Relaxed structures from a DFT study of an O vacancy near the interface of HfO2/SiO2 on Si(001) (model 2)

They can include metastable forms and reference structures, such as a clean host or a free molecule. Learned potentials proposed many of the starting structures, and made any amorphous part.

A periodic cell (H8Hf66O259Si244), relaxed in HSE06:
577
Lattice="10.8885 10.8885 0 -10.8885 10.8885 0 -0.2638 -0.329 39.0348" pbc="T T T"
O -2.897 7.997 0.177
O 7.969 7.983 0.193
O 2.765 8.051 0.266
O 2.725 13.468 0.304
O 2.753 18.958 0.274
O -8.196 13.457 0.357
Si -1.818 9.174 0.547
Si -4.019 6.901 0.648
Si 1.672 6.883 0.605
Si 9.032 9.177 0.556
Si 1.642 12.288 0.587
Si -3.443 12.528 0.613
Si 1.663 17.786 0.606
Si -1.897 3.438 0.735
Si 6.858 6.877 0.664
Si -7.029 9.19 0.737
Si 3.877 9.167 0.73
Si -9.292 12.312 0.734
Si 7.371 12.519 0.654
Si -1.861 14.345 0.72
Si -7.116 14.592 0.801
Si 3.774 14.611 0.795
Si -0.087 8.014 1.742
Si -0.099 18.917 1.738
Si -5.378 13.394 1.82
Si -2.846 5.248 1.896
Si -0.055 13.382 1.882
Si 5.484 13.414 1.858
Si -2.832 16.131 1.897
Si -0.096 2.529 1.962
Si -8.199 10.726 2.037
Si 2.689 10.727 1.982
Si -2.765 10.752 2.018
Si 8.106 10.755 2.044
Si 2.64 5.299 2.071
Si -5.497 8.033 2.065
Si 5.391 8.017 2.08
Si 2.632 16.195 2.066
Si -1.407 6.631 3.191
Si 1.246 9.347 3.235
Si -1.405 17.523 3.191
Si 1.226 3.936 3.341
Si -1.324 12.031 3.344
Si -6.761 12.088 3.286
Si 4.102 12.081 3.28
Si -4.166 14.797 3.294
Si 1.227 14.801 3.308
Si 6.714 14.814 3.311
Si 1.234 20.229 3.255
Si 4.043 6.619 3.398
Si -4.165 9.434 3.377
Si 6.716 9.424 3.392
Si 9.538 12.031 3.383
Si 4.045 17.515 3.387
Si -2.755 7.999 4.613
Si 2.623 8.012 4.643
Si -2.756 13.434 4.625
Si 8.113 13.442 4.646
Si -8.196 13.453 4.617
Si 2.684 13.45 4.613
Si -0.107 16.178 4.649
Si -2.755 18.882 4.621
Si 2.621 18.894 4.645
Si -0.111 5.307 4.671
Si -5.518 10.749 4.743
Si -0.022 10.673 4.705
Si 5.356 10.748 4.742
Si -5.498 16.125 4.711
Si 5.382 16.139 4.718
Si -0.029 21.56 4.722
Si -1.445 3.922 6.026
Si -4.122 6.642 6.003
Si 1.282 6.647 6.014
Si -1.418 9.334 6.034
Si -6.908 9.358 6.031
Si 3.977 9.357 6.035
Si -9.538 12.074 6.002
Si -4.118 12.106 6.034
Si 1.347 12.073 6
Si 6.753 12.106 6.04
Si -1.442 14.806 6.016
Si 4.004 14.791 6.047
Si -4.122 17.521 6.003
Si 1.282 17.52 6.005
Si -1.423 20.218 6.045
Si -6.877 14.791 6.05
Si -0.041 2.547 7.343
Si -0.043 13.435 7.342
Si -2.795 5.283 7.389
Si 2.643 5.288 7.38
Si -5.518 7.985 7.358
Si -0.062 7.983 7.4
Si 5.37 7.981 7.356
Si -8.234 10.72 7.407
Si -2.784 10.716 7.38
Si 2.651 10.721 7.408
Si 8.096 10.716 7.381
Si -5.484 13.45 7.401
Si 5.394 13.453 7.405
Si -2.791 16.165 7.386
Si 2.64 16.172 7.381
Si -0.06 18.861 7.396
Si 1.291 3.914 8.727
Si -1.432 6.627 8.747
Si 4.009 6.64 8.749
Si -4.155 9.338 8.72
Si 6.73 9.335 8.721
Si -6.848 12.073 8.732
Si -1.412 12.088 8.717
Si 4.035 12.074 8.736
Si 9.475 12.087 8.715
Si 1.289 14.8 8.728
Si -1.431 17.51 8.747
Si 4.009 17.528 8.747
Si 1.285 9.352 8.761
Si -4.138 14.824 8.77
Si 6.747 14.826 8.77
Si 1.287 20.236 8.755
Si -2.732 2.585 10.104
Si -0.087 5.255 10.094
Si -2.799 7.984 10.1
Si 2.655 8.005 10.133
Si -5.506 10.696 10.078
Si -0.115 10.69 10.093
Si 5.379 10.695 10.077
Si -8.208 13.45 10.063
Si 2.677 13.449 10.068
Si -2.731 13.472 10.106
Si -0.087 16.141 10.097
Si -5.519 16.175 10.121
Si 5.367 16.175 10.122
Si -2.798 18.87 10.098
Si 2.655 18.892 10.132
Si -0.115 21.576 10.087
Si -9.608 12.074 11.344
Si 1.245 6.622 11.441
Si -4.109 12.061 11.369
Si 1.279 12.075 11.35
Si 6.779 12.06 11.367
Si 1.245 17.51 11.441
Si -1.399 3.94 11.543
Si -4.147 6.639 11.483
Si -1.478 9.34 11.494
Si -6.852 9.373 11.489
Si 4.035 9.373 11.491
Si -6.859 14.786 11.468
Si -1.399 14.828 11.546
Si 4.029 14.787 11.469
Si -4.146 17.527 11.483
Si -1.477 20.227 11.491
Si -8.29 10.771 12.742
Si 2.598 10.771 12.745
Si -5.427 13.382 12.745
Si 5.461 13.382 12.744
Si 0.036 2.513 12.795
Si 2.616 5.27 12.773
Si -0.135 7.942 12.842
Si -2.844 10.744 12.827
Si 8.045 10.743 12.825
Si 0.035 13.402 12.801
Si 2.616 16.158 12.775
Si -0.135 18.83 12.841
Si -2.826 5.295 12.907
Si -5.458 8.03 12.859
Si 5.431 8.03 12.859
Si -2.826 16.183 12.909
Si -1.385 1.181 14.1
Si 4.012 6.621 14.083
Si 1.272 9.357 14.073
Si -6.905 12.136 14.068
Si -1.386 12.069 14.104
Si 3.984 12.136 14.069
Si 4.013 17.509 14.084
Si 1.273 20.246 14.072
Si 1.391 3.844 14.214
Si -4.143 14.699 14.22
Si 1.391 14.733 14.217
Si 6.746 14.698 14.218
Si -1.532 6.689 14.34
Si -4.215 9.479 14.303
Si 6.674 9.48 14.303
Si -1.532 17.578 14.34
Si -5.916 15.776 15.296
Si 4.974 15.776 15.296
Si -0.334 4.93 15.363
Si -8.077 8.166 15.358
Si 2.812 8.167 15.357
Si -0.227 10.533 15.42
Si -7.484 13.995 15.406
Si 3.404 13.995 15.408
Si -0.334 15.819 15.364
Si -0.225 21.422 15.417
Si -2.494 2.66 15.532
Si -6.006 10.538 15.524
Si 4.883 10.538 15.525
Si -2.495 13.549 15.536
Si -2.599 8.462 15.682
Si 8.292 8.463 15.682
O -1.447 3.858 15.887
O -7.009 9.293 15.88
O 3.88 9.292 15.879
O -1.448 14.748 15.889
O -1.345 9.464 15.991
O -1.344 20.355 15.99
O 2.085 7.481 16.64
H -10.461 11.168 16.595
H 0.424 11.166 16.599
O 2.085 18.368 16.64
O 0.449 5.357 16.703
H -5.609 16.127 16.712
H 5.283 16.127 16.711
O 0.448 16.245 16.705
O -2.825 12.791 16.94
O 8.062 12.789 16.936
O -5.832 11.281 16.974
O 5.055 11.281 16.975
O -7.093 13.586 16.976
O 3.794 13.586 16.978
O -3.315 8.328 17.169
O 7.575 8.328 17.169
Si 1.187 6.489 17.523
Si 1.189 17.375 17.524
Si -6.24 12.562 17.894
Si 4.648 12.562 17.895
O 0.019 7.359 18.215
O 0.022 18.245 18.217
Si -3.277 12.347 18.435
Si 7.612 12.347 18.432
O 2.127 5.644 18.541
O -3.308 10.71 18.498
O 7.58 10.71 18.497
O 2.129 16.528 18.541
Si -3.314 9.099 18.603
Si 7.577 9.1 18.603
O -4.804 12.945 18.583
O 6.086 12.946 18.581
O -6.99 7.418 19.09
O 3.9 7.422 19.09
O -7.295 12.369 19.138
O 3.595 12.371 19.142
O -2.012 8.589 19.432
O -6.756 9.951 19.404
O 4.134 9.953 19.408
O -2.006 19.482 19.43
O -4.576 8.546 19.492
O 6.316 8.547 19.493
O -2.248 2.029 19.55
Si -0.553 7.897 19.611
O -2.248 12.916 19.555
Si -0.551 18.784 19.613
Si 3.062 6.188 19.724
Si 3.063 17.07 19.725
Si -6.147 8.543 19.881
Si 4.745 8.544 19.883
Si -7.27 11.214 20.238
Si 3.621 11.216 20.242
O 4.156 5.16 20.278
O 0.555 8.78 20.315
O 4.157 16.044 20.279
O 0.56 19.664 20.316
O -0.43 3.794 20.591
O -0.937 6.596 20.567
O -0.43 14.684 20.593
O -0.937 17.484 20.569
Si -1.254 2.392 20.817
O -4.132 5.794 20.791
Si -1.253 13.281 20.819
O -4.129 16.692 20.787
O 2.01 6.578 20.922
O 2.011 17.459 20.923
O -0.176 1.144 21.008
O -8.681 10.78 20.956
O 2.211 10.782 20.963
O -0.17 12.037 21.01
Si -5.489 16.001 21.308
Si 5.397 15.995 21.314
O -6.651 8.375 21.432
O 4.242 8.374 21.434
O -6.32 11.561 21.483
O 4.572 11.562 21.486
Hf -2.646 6.717 21.693
Hf 1.941 8.514 21.739
O 5.55 14.449 21.709
O -5.328 14.454 21.695
Hf -2.642 17.602 21.699
Hf 1.945 19.397 21.74
Hf 0.223 5.243 21.84
O -3.919 10.471 21.755
O 6.973 10.473 21.764
Hf 0.228 16.128 21.843
Si -9.89 11.434 21.933
Si 1.002 11.439 21.939
O -2.126 2.441 22.191
O -2.122 13.328 22.195
O -1.805 8.655 22.27
O -1.804 19.542 22.273
Si -5.223 11.103 22.533
Si 5.666 11.102 22.539
O -4.084 7.952 22.654
O 6.806 7.95 22.656
Si -3.215 9.354 22.706
Si 7.675 9.352 22.71
O -10.218 10.02 22.712
O 0.669 10.025 22.715
O -1.715 5.455 22.802
O -5.828 5.752 22.823
O 5.062 5.752 22.82
O -1.708 16.339 22.805
O -9.254 12.482 22.937
O 1.637 12.483 22.946
O 0.558 7.37 22.996
O 0.563 18.25 22.995
O -0.033 3.733 23.099
O 2.008 5.029 23.148
O -0.024 14.617 23.102
O 2.016 15.91 23.153
O -7.978 8.18 23.539
O 2.909 8.184 23.536
O -4.846 12.374 23.477
O 6.038 12.372 23.488
Hf -5.978 7.718 23.649
Hf 4.908 7.721 23.646
Hf -5.498 14.421 23.631
Hf 5.379 14.418 23.646
O -5.529 9.975 23.687
O 5.358 9.972 23.69
Hf -1.8 3.321 23.937
Hf -1.791 14.21 23.94
Hf 1.593 3.196 24.141
Hf -0.525 8.867 24.058
O -2.813 10.036 24.115
O 8.074 10.029 24.123
Hf -0.519 19.745 24.057
Hf 1.597 14.083 24.158
O -3.714 3.979 24.299
O -7.228 13.709 24.33
O -3.705 14.871 24.288
O 3.66 13.696 24.356
Hf 1.943 6.569 24.49
Hf 1.949 17.45 24.492
O -1.946 7.728 24.997
O -1.939 18.609 25.002
O -0.151 2.411 25.223
O 3.801 6.56 25.204
Hf -4.226 11.277 25.248
O -0.149 13.301 25.237
O 3.808 17.434 25.199
O -4.758 7.511 25.305
O 6.131 7.512 25.305
Hf 6.663 11.275 25.254
O -2.64 12.747 25.288
O 8.248 12.742 25.284
O 0.638 5.232 25.385
O 0.649 16.11 25.392
O 0.04 10.252 25.458
O 0.049 21.132 25.45
O 0.641 7.832 25.632
O 0.645 18.711 25.629
O -1.81 4.482 25.923
O 5.198 15.248 25.896
O -5.685 15.263 25.873
O -1.808 15.373 25.925
Hf -0.933 6.341 26.142
O -5.08 12.852 26.145
Hf -0.922 17.224 26.15
O 2.022 3.329 26.159
O 5.811 12.841 26.167
O 2.025 14.205 26.181
Hf -1.097 0.829 26.307
Hf -1.104 11.724 26.322
Hf -3.732 3.594 26.423
Hf -6.982 13.635 26.428
Hf -3.733 14.49 26.409
Hf -3.397 8.557 26.455
Hf 7.498 8.554 26.455
O -5.198 10.039 26.464
O 5.694 10.033 26.467
Hf 3.903 13.615 26.464
O -2.697 10.488 26.568
O 8.197 10.484 26.571
Hf -5.736 6.283 26.786
Hf 5.153 6.294 26.785
Hf 0.2 3.706 27.038
Hf 0.21 14.586 27.059
O -7.81 8.78 27.245
Hf -9.704 9.42 27.192
Hf 1.17 9.429 27.198
O 3.067 8.801 27.279
O 3.324 11.84 27.299
O -7.562 11.866 27.277
O -1.935 7.555 27.495
O -4.064 16.117 27.549
O -1.934 18.436 27.501
O -4.06 5.223 27.556
O -1.174 2.318 27.698
O -1.17 13.213 27.714
O 0.049 0.056 27.904
O -0.218 5.537 27.884
O -4.625 7.763 27.854
O 6.264 7.772 27.858
O 0.04 10.947 27.917
O -0.206 16.42 27.892
Hf -6.421 10.118 28.153
Hf 4.479 10.124 28.157
O 3.814 6.212 28.278
O -3.676 13.683 28.315
O 7.213 13.682 28.331
O -7.035 14.394 28.335
O 3.807 17.07 28.271
O 3.836 14.353 28.372
O 0.722 8.005 28.504
O 0.726 18.879 28.491
O 1.089 2.723 28.55
O 1.093 13.584 28.574
O -4.452 10.114 29.098
O 6.454 10.117 29.1
O -8.591 10.024 29.21
Hf 2.859 12.735 29.233
Hf -8.012 12.786 29.184
Hf -0.99 7.103 29.316
Hf 2.7 7.735 29.306
O 2.289 10.058 29.265
Hf -0.985 17.995 29.321
Hf 2.701 18.588 29.288
O -6.305 11.724 29.448
Hf -0.392 1.372 29.468
O 4.597 11.717 29.463
Hf -0.401 12.262 29.493
Hf -3.738 15.376 29.538
Hf -3.749 4.483 29.554
Hf -4.309 12.158 29.582
Hf 6.587 12.158 29.602
O -6.452 8.6 29.651
O 4.444 8.62 29.669
O -2.3 11.648 29.659
O 8.598 11.657 29.688
O -2.044 5.432 29.783
O -2.03 16.318 29.776
Hf -4.508 8.114 29.888
Hf 6.389 8.133 29.896
Hf 4.116 4.788 30.024
O -4.989 6.017 30.011
O 5.919 6.029 30.007
Hf 4.096 15.639 30.047
O -2.372 8.41 30.092
O -2.366 19.302 30.109
O -5.256 14.087 30.274
O 5.631 14.071 30.296
O 2.702 6.046 30.545
O -9.396 12.131 30.502
O 2.686 16.913 30.543
O 1.467 12.126 30.574
O 2.881 3.276 30.823
O -0.425 10.476 30.833
O 10.489 10.471 30.822
O 2.876 14.13 30.863
O -0.179 6.415 31.018
O -0.185 17.316 31.028
O -0.412 2.833 31.058
O 1.795 8.223 31.126
O -0.425 13.716 31.09
O 1.799 19.105 31.108
Hf -9.267 10.186 31.203
Hf 1.578 10.184 31.267
Hf -2.405 10.308 31.256
Hf 8.507 10.303 31.27
O -3.067 3.79 31.395
O -3.063 14.684 31.384
O -3.906 11.992 31.517
O 6.969 11.989 31.541
Hf -1.215 4.698 31.596
Hf -1.21 15.593 31.599
O -4.141 9.179 31.684
O 6.742 9.197 31.703
Hf 1.366 2.718 32.035
O -7.526 10.376 32.093
Hf 1.35 13.592 32.096
O 3.301 10.421 32.162
O -5.953 15.641 32.151
O 4.924 15.624 32.162
Hf 1.535 6.508 32.27
Hf -4.768 13.761 32.329
Hf 1.528 17.411 32.278
Hf 6.104 13.738 32.352
O 0.779 4.568 32.504
O 0.776 15.467 32.504
O -5.538 7.422 32.626
O 5.34 7.439 32.643
O -9.756 11.637 32.929
O -6.215 12.501 32.895
O 4.648 12.509 32.985
Si -4.721 8.729 33.141
O 1.04 11.627 33.058
Si -6.164 6.006 33.181
Si 4.726 6.011 33.184
Si 6.139 8.758 33.157
O -2.064 10.341 33.228
O 8.838 10.354 33.237
O -1.886 5.373 33.307
Si -6.704 11.028 33.304
O -1.897 16.276 33.303
O 3.159 6.221 33.388
Si 4.122 11.046 33.388
O 3.161 17.125 33.384
O 0.571 7.59 33.608
O 0.567 18.493 33.621
O -5.583 9.941 33.77
O 5.249 9.944 33.801
O -3.485 8.406 34.149
O 7.367 8.459 34.18
O -4.329 14.216 34.188
O 6.57 14.218 34.197
O 1.582 2.626 34.401
Si -9.217 11.821 34.445
O 1.595 13.568 34.382
O -5.28 5.767 34.499
O 5.604 5.763 34.504
Si -2.349 9.516 34.587
Si 8.526 9.55 34.607
O -7.733 11.245 34.581
Si 1.583 11.845 34.594
O 3.08 11.24 34.671
Si -1.653 5.157 34.876
Si -1.656 16.061 34.872
O -0.699 3.835 35.041
O -0.693 14.746 35.029
Si 0.034 7.647 35.107
Si 0.02 18.556 35.119
Si -4.492 4.55 35.213
O -0.944 8.944 35.206
Si -4.494 15.432 35.211
O -0.996 19.814 35.229
Si 0.802 3.576 35.549
O -0.881 6.393 35.544
Si 0.818 14.521 35.523
O -0.878 17.284 35.55
O -3.018 4.987 35.708
O -10.133 11.295 35.651
O -3.02 15.873 35.703
O 1.63 4.913 35.776
O -3.003 10.327 35.841
O 7.891 10.416 35.837
O 1.635 15.86 35.757
O 1.326 7.55 36.12
O 1.312 18.476 36.135
O -5.404 15.142 36.511
O 5.478 15.159 36.51
Si 1.936 6.177 36.758
O -1.153 11.797 36.83
Si 0.447 11.983 36.771
O 0.781 13.583 36.837
Si 1.937 17.107 36.76
O 0.74 2.668 36.881
O 3.552 6.186 36.939
O 3.555 17.108 36.943
Si 0.238 1.131 37.014
O -1.359 1.083 37.115
Si -2.399 10.839 37.245
Si 8.351 10.874 37.31
Si 4.7 16.115 37.547
Si 4.691 5.192 37.552
O 1.046 11.327 38.133
O -3.553 11.635 38.081
O 7.128 11.573 38.136
O 1.157 5.889 38.164
O -1.794 9.643 38.181
O 8.991 9.649 38.18
O 1.16 16.793 38.163
O -10.02 11.346 38.331
H -1.785 3.49 38.384
O -5.095 6.102 38.353
O 5.77 6.064 38.381
H -1.775 14.373 38.354
O 3.944 4.13 38.485
H 4.246 9.413 38.55
O 3.973 15.065 38.506
H -6.674 9.454 38.558
